Li7ZnSi4 (R-3m), far pair | PBEsol | d_min(Zn–Zn) 5.260 Å